1. tetragonal Al$_{6}$P$_{5}$As in P$\bar{4}$m2: DFT-PBEsol formation energy -0.55 eV/atom
2. Ba2PdSe in R-3m: DFT-PBEsol formation energy -1.15 eV/atom
3. monoclinic Ga$_{3}$B$_{2}$As$_{4}$Sb in Cm: PET-MAD-S 1.6 (machine-learned potential) formation energy -0.10 eV/atom
4. tetragonal CaNi$_{2}$Sn$_{2}$O$_{7}$ (calcium nickel tin oxide) in I4/mmm: DFT-r2SCAN (remark: not the ground state) formation energy -1.74 eV/atom
5. trigonal InGa$_{4}$AlP$_{6}$ (indium gallium aluminum phosphide) in P3m1: DFT (LDA) formation energy -0.40 eV/atom
6. Sr2SnPbO6 in Cm: r²SCAN+rVV10 formation energy -2.17 eV/atom
7. trigonal ordered In$_{0.5}$Ga$_{0.25}$Al$_{0.25}$N in P3m1: DFT-PBEsol formation energy -0.42 eV/atom
8. orthorhombic KPH$_{2}$ in Imm2: PET-MAD-S 1.6 (machine-learned potential) formation energy -0.34 eV/atom